DFT results

Task: estimate the r2SCAN molecular dynamics result for the recoil ejection of S from the surface of initially clean Mo(100) with 7.6 S atoms added per nm² (kick along the outward normal to the S atom, which has 5 S-Mo bonds to the surface and is outermost, 0.79 nm² cell at 0 K) (remark: not checked against measurements).
Answer: estimated outward kinetic energy Ek retained by the sulfur atom after ejection by a recoil of 5.938 eV 0.19 eV and estimated outward kinetic energy Ek retained by the sulfur atom after ejection by a recoil of 8.043 eV 2.36 eV